Simulation summary

| crystal | symmetry | case | theory | remark | magnetization M [μB/atom] | lab value |
|---|---|---|---|---|---|---|
| gamma′-TiCo<sub>3</sub> | - | +1.2% biaxial strain parallel to (110) | r2SCAN | doubtful | 0.7 | - |
| Fe2CoPt2Ni | P4mm | - | rVV10 | - | 1.5 | - |
| Co<sub>2</sub>MnAl | P4/mmm | - | optB88-vdW | - | 1.0 | Co2MnAl (phase not stated): saturation moment per atom 0.99 μB (5 K, SQUID magnetometry) |
| AuTi3N | Pm-3m | under biaxial strain of +2% in the (001) plane | PBEsol | - | 0.1 | - |
| Ni3Sn-type Ni<sub>3</sub>In | - | under biaxial strain of +4.5% in the (11-20) plane, other dimensions fixed | AM05 | - | 0.1 | - |
| EuCoGe<sub>3</sub> | I4mm | - | PBEsol | - | 1.3 | - |
| FeRh<sub>3</sub>Al<sub>2</sub> | P4/mmm | under uniaxial strain of +1.5% in the [100] direction | LDA | - | 0.7 | - |
| RuLaBa2O6 | R-3 | under biaxial strain of +1.5% in the (0001) plane, other dimensions fixed | HLE17 | not the ground state | 0.3 | - |
| PrNiC<sub>2</sub> | Amm2 | - | HSE06 | - | 0.5 | - |
| Ta3Cr | P4/mmm | on the lattice of Ta3W | LDA | - | 0.0 | - |
| MnAl | Pm-3m | +1.6% biaxial strain parallel to (110) | HSE06 | - | 1.8 | - |
| HfMnCuRh | F-43m | - | r2SCAN | - | 1.1 | - |
| VCrIr3Ni3 | P-6m2 | - | mBEEF | - | 0.4 | - |
| MnAl<sub>2</sub>S<sub>2</sub>Se<sub>2</sub> | P1 | - | TASK | - | 0.7 | - |
| Cs<sub>2</sub>CoF<sub>6</sub> | Fm-3m | - | HSE06 | doubtful: the run may have ended in a false, metastable or unconverged electronic or spin state | 0.6 | - |
| Sr<sub>2</sub>ZrMnO<sub>6</sub> | Fm-3m | - | MS-B86bl | not the ground state | 0.3 | - |
| MoN<sub>2</sub>F<sub>4</sub> | P-1 | uniaxial strain ∥ [100]: +1.6%, transverse dimensions constant | LDA | - | 0.3 | - |
| Ge<sub>2</sub>NiCl<sub>6</sub> | P-3 | - | HSEsol | - | 0.2 | - |
| VPd<sub>3</sub> | R-3m | - | LAK | - | 0.4 | - |
| MnTe | Cmc2<sub>1</sub> | - | LDA (VWN) | - | 0.0 | - |
| PbRuF<sub>6</sub> | R-3 | - | PBEsol | - | 0.2 | - |
| CoSnCl<sub>5</sub>F | P1 | - | PBEsol | - | 0.4 | - |
| ErScO<sub>2</sub> | R-3m | - | WC | - | 0.7 | - |
| Ni<sub>8</sub>AgAu | P2/m | - | LDA | - | 0.5 | - |